HfCoGe<sub>2</sub>Si<sub>2</sub> [R3m, No. 160], -3% (11-20) biaxial strain | PET-MAD-S 1.6 (machine-learned potential) | energy relative to the unstrained cell 24.70 meV/atom | mean in-plane stress, positive in tension -8.444 GPa
beta-Ge3N4 [P63/m], +3% biaxial strain in the (0001) plane | MACE-MPA-0+D3(BJ) (machine-learned potential) | energy relative to the unstrained cell 23.52 meV/atom | mean in-plane stress, positive in tension 9.796 GPa
β-GaAlO<sub>3</sub>, sheared by +3.6% between the [010] and [001] axes | PBEsol | energy relative to the unstrained cell 2.328 meV/atom | shear stress 2.033 GPa
Mg2Zn3O5 [Imm2], -1.5% uniaxial strain along [100] | MACE-MPA-0 (machine-learned potential) | energy relative to the unstrained cell 1.107 meV/atom | uniaxial stress, positive in tension -1.939 GPa